* Rh2CdHg3 (Cmmm): SOGGA11 computed band-gap energy 0.00 eV